compound, space group, system, method, remark, result
La2AlSi, -, "(110) slab, roughly 10 angstroms thick, using the ordered phase's crystallographic axes, outermost lanthanum atoms replaced by cerium", DFT (PBEsol), -, net moment 0.1 μB/atom
YSc4CuS8, #160, "neutral Sc-site vacancy (VSc) (4-fold site), pure-element reservoirs, 28-atom supercell", SCAN+rVV10, doubtful: it includes the strain energy of another functional's geometry, defect formation energy 7.7 eV
BaCuO4, #2, -, DFT (PBEsol), -, shear modulus (Hill average) 19.12 GPa; Young's modulus (Hill average) 51.30 GPa; Poisson's ratio (Hill average) 0.342; longitudinal speed of sound in a polycrystal 3.913 km/s; transverse speed of sound in a polycrystal 1.920 km/s
Co2AlSi2, #164, "substitutional Fe impurity at the Co site (FeCo), substituted fraction x = 1/18", optB86b-vdW, -, density of states within about 0.4 eV of the Fermi level 0.378 states/eV per atom
Mg6YAg4, P-6m2, "neutral Mg vacancy (4-fold site), 33-atom cell, from the pure elements", PET-MAD-S 1.6 (machine-learned potential), -, defect formation energy 1.1 eV
RbTi5Se8, C2/m, "neutral Se vacancy (site 3 of 4), 28-atom cell, from the pure elements", SevenNet-0 (machine-learned potential), -, defect formation energy 2.8 eV
Fr2CdSe2, #72, "neutral Cd-site vacancy (VCd), 30-atom host supercell", r2SCAN+D3(BJ)-ATM, -, net spin moment of the cell 2 μB; largest spin moment on one atom 0.330 μB
MgPb2S3, #71, "(010)-oriented surface, 11.5 Å slab", r2SCAN+rVV10, -, ionization energy 4.4 eV
TiNi12, I4/mmm, "Al substituting for Ni (12-fold site), 1 in 24", r2SCAN meta-GGA, -, density of states within about 0.4 eV of the Fermi level 1.211 states/eV per atom; spin polarisation near the Fermi level -55.99 %; net spin moment of the cell 9.909 μB; largest spin moment on one atom 0.631 μB
In7P6Sb, #8, "substitutional Pb impurity at the In site (PbIn) (site 5 of 7), substituted fraction x = 1/21", r2SCAN meta-GGA, -, substitution energy 1.4 eV
CuPtSb, #216, "(110)-oriented surface, 6.4 Å slab", r2SCAN meta-GGA, -, density of states within about 0.2 eV of the Fermi level 0.351 states/eV per atom
ordered PbS0.4Se0.2Te0.4, #44, "(010)-oriented surface, 6.2 Å slab", HSE06 hybrid DFT, -, ionization energy 4.7 eV